Computed values

Task: estimate the DFT-r2SCAN result for Ge (P63/mmc) (hexagonal-diamond structure, in tension along [10-10], other stresses relaxed).
Answer: lateral strain normal to both the tensile axis and [-12-10] at 1% elongation -0.1 %, lateral strain normal to both the tensile axis and [-12-10] at 2.5% elongation -0.2 %, lateral strain normal to both the tensile axis and [-12-10] at 5% elongation -0.5 %, lateral strain normal to both the tensile axis and [-12-10] at 7.5% elongation -0.7 %, lateral strain normal to both the tensile axis and [-12-10] at 10% elongation -1.0 % and lateral strain normal to both the tensile axis and [-12-10] at 12.5% elongation -1.4 %

Task: estimate the DFT-r2SCAN result for CoAl (Pm-3m) (in tension along [110], other stresses relaxed) (remark: run without spin, though a magnetic state lies lower at the highest stress; past the first instability in r2SCAN).
Answer: lateral strain normal to both the tensile axis and [001] at 27.5% elongation -1.9 % and lateral strain normal to both the tensile axis and [001] at 30% elongation -2.1 %

Task: estimate the DFT-r2SCAN result for an ordered alloy with scandium at a site fraction x = 1/16 on the molybdenum sublattice of molybdenum (Im-3m) (uncharged Mo15Sc ordered cell, symmetry Pm-3m, pulled along [100] under uniaxial stress).
Answer: transverse strain along [010] at 13.9% tensile strain -3.6 %, transverse strain along [010] at 15% tensile strain -4.0 %, transverse strain along [010] at 16.2% tensile strain -4.4 % and transverse strain along [010] at 17.5% tensile strain -4.8 %

Task: estimate the DFT-r2SCAN result for cubic boron phosphide (F-43m) (under [110] uniaxial tensile stress).
Answer: lateral strain normal to both the tensile axis and [001] at 15% elongation -0.1 %, lateral strain normal to both the tensile axis and [001] at 17.5% elongation -0.2 % and lateral strain normal to both the tensile axis and [001] at 20% elongation -0.1 %

Q: What does DFT-r2SCAN give for an ordered alloy with antimony at a site fraction x = 1/16 on the copper sublattice of copper (Fm-3m) (neutral Cu15Sb cell of space group Im-3m, uniaxial tension along [110], other stress components relaxed)?
A: The lateral strain normal to both the tensile axis and [001] at 8.8% elongation is 2.3 % and the lateral strain normal to both the tensile axis and [001] at 10% elongation is 3.1 %.

Q: What does DFT-r2SCAN give for an ordered alloy with magnesium at a site fraction x = 1/8 on the indium sublattice of indium phosphide (F-43m) (charge-neutral In7MgP8 cell with F-43m symmetry, under [111] uniaxial tensile stress, remaining stresses zero)?
A: The lateral strain normal to both the tensile axis and [1-10] at 15% elongation is -2.8 %, the lateral strain normal to both the tensile axis and [1-10] at 16.6% elongation is -2.8 %, the lateral strain normal to both the tensile axis and [1-10] at 17.5% elongation is -2.8 %, the lateral strain normal to both the tensile axis and [1-10] at 18.1% elongation is -2.8 %, the lateral strain normal to both the tensile axis and [1-10] at 18.8% elongation is -2.7 % and the lateral strain normal to both the tensile axis and [1-10] at 20% elongation is -2.3 %.

Q: What does DFT-r2SCAN give for an ordered alloy with Pb on 1 of 16 Ru sites in Ru (P63/mmc) (neutral Ru15Pb cell of symmetry P-6m2, in tension along [0001], other stresses relaxed) (remark: run without spin, though a magnetic state lies lower at the highest stress)?
A: The lateral strain normal to both the tensile axis and [2-1-10] at 12.5% elongation is -2.4 %, the lateral strain normal to both the tensile axis and [2-1-10] at 15% elongation is -2.9 % and the lateral strain normal to both the tensile axis and [2-1-10] at 17.5% elongation is -3.3 %.

Task: estimate the DFT-r2SCAN result for an ordered alloy with lead at a site fraction x = 1/16 on the tungsten sublattice of tungsten (Im-3m) (uncharged W15Pb ordered cell, symmetry Pm-3m, pulled along [100] under uniaxial stress).
Answer: transverse strain along [010] at 15% tensile strain -4.9 %, transverse strain along [010] at 17.5% tensile strain -5.8 %, transverse strain along [010] at 18.8% tensile strain -6.2 % and transverse strain along [010] at 20% tensile strain -6.8 %

Task: estimate the DFT-r2SCAN result for cubic niobium nitride (Fm-3m) (uniaxial tension along [111] superimposed on a constant hydrostatic pressure of 8 GPa, other stress components relaxed, stress and strain relative to the hydrostatic state) (remark: in r2SCAN the structure is unstable, or nearly so, even before it's strained).
Answer: transverse strain along [1-10] at 1% tensile strain -0.4 %, transverse strain along [1-10] at 2.5% tensile strain -1.0 %, transverse strain along [1-10] at 5% tensile strain -1.9 %, transverse strain along [1-10] at 7.5% tensile strain -2.8 %, transverse strain along [1-10] at 10% tensile strain -3.7 % and transverse strain along [1-10] at 10.6% tensile strain -4.0 %

Task: estimate the DFT-r2SCAN result for cubic beryllium telluride (F-43m) (under [111] uniaxial tensile stress).
Answer: transverse strain along [1-10] at 1% tensile strain -0.2 %, transverse strain along [1-10] at 2.5% tensile strain -0.4 %, transverse strain along [1-10] at 5% tensile strain -0.7 %, transverse strain along [1-10] at 7.5% tensile strain -1.0 %, transverse strain along [1-10] at 10% tensile strain -1.2 % and transverse strain along [1-10] at 12.5% tensile strain -1.3 %

Task: estimate the DFT-r2SCAN result for cubic ruthenium monosilicide (Pm-3m) (uniaxial tension along [111] superimposed on a constant hydrostatic pressure of 8 GPa, other stress components relaxed, stress and strain relative to the hydrostatic state) (remark: past the first instability in r2SCAN).
Answer: lateral strain normal to both the tensile axis and [1-10] at 10% elongation -2.9 %, lateral strain normal to both the tensile axis and [1-10] at 12.5% elongation -3.5 %, lateral strain normal to both the tensile axis and [1-10] at 15% elongation -4.0 %, lateral strain normal to both the tensile axis and [1-10] at 17.5% elongation -4.6 %, lateral strain normal to both the tensile axis and [1-10] at 20% elongation -5.2 % and lateral strain normal to both the tensile axis and [1-10] at 22.5% elongation -5.8 %

Task: estimate the DFT-r2SCAN result for cubic barium fluoride (Fm-3m) (fluorite structure, uniaxial tension along [111], all other stress components relaxed).
Answer: lateral strain normal to both the tensile axis and [1-10] at 1% elongation -0.3 %, lateral strain normal to both the tensile axis and [1-10] at 2.5% elongation -0.8 %, lateral strain normal to both the tensile axis and [1-10] at 5% elongation -1.4 %, lateral strain normal to both the tensile axis and [1-10] at 7.5% elongation -2.0 %, lateral strain normal to both the tensile axis and [1-10] at 10% elongation -2.6 % and lateral strain normal to both the tensile axis and [1-10] at 12.5% elongation -3.0 %

Task: estimate the DFT-r2SCAN result for tetragonal niobium trialuminide (I4/mmm) (D0₂₂, [100] uniaxial compression, all other stress components zero) (remark: past the first instability in r2SCAN).
Answer: transverse strain along [010] at 12% compressive strain 5.9 %, transverse strain along [010] at 13% compressive strain 6.9 % and transverse strain along [010] at 14% compressive strain 8.4 %

Task: estimate the DFT-r2SCAN result for tetragonal tantalum trialuminide (I4/mmm) (D022 lattice held at a constant hydrostatic pressure of 8 GPa and strained in tension along [100], other stresses relaxed, stress and strain counted from the state at pressure) (remark: past the first instability in r2SCAN).
Answer: transverse strain along [010] at 17.5% tensile strain -19.1 %

Q: What does DFT-r2SCAN give for CuBe (Pm-3m) (in tension along [110], other stresses relaxed) (remark: past the first instability in r2SCAN)?
A: The transverse strain along [001] at 7.5% tensile strain is -4.1 %, the transverse strain along [001] at 10% tensile strain is -5.0 %, the transverse strain along [001] at 12.5% tensile strain is -5.7 %, the transverse strain along [001] at 15% tensile strain is -6.3 %, the transverse strain along [001] at 17.5% tensile strain is -6.7 % and the transverse strain along [001] at 20% tensile strain is -7.1 %.

Q: What does DFT-r2SCAN give for cubic hafnium nitride (Fm-3m) (under [110] uniaxial tensile stress)?
A: The lateral strain normal to both the tensile axis and [001] at 1% elongation is -0.4 %, the lateral strain normal to both the tensile axis and [001] at 2.5% elongation is -1.1 %, the lateral strain normal to both the tensile axis and [001] at 5% elongation is -2.0 %, the lateral strain normal to both the tensile axis and [001] at 7.5% elongation is -2.8 %, the lateral strain normal to both the tensile axis and [001] at 10% elongation is -3.4 % and the lateral strain normal to both the tensile axis and [001] at 12.5% elongation is -4.0 %.